First-principles data

formula; case; functional; remark; C_Q(¹⁷O) [MHz]
a-InGaZnO4 obtained at a quenching rate of 3 K ps⁻¹; "O atom (bonded to 2 In, 1 Ga and 1 Zn; 2.88 Å from the defect) at an O vacancy (charge 0; the missing O was bonded to 2 In and 1 Ga; nearest metals Ga at 1.6 Å, In at 1.8 Å, In at 2.4 Å, Ga at 3.3 Å and Zn at 3.4 Å)"; HSE06 on r2SCAN geometries; "such values missed their lab check; a learned potential made the glass"; -2.68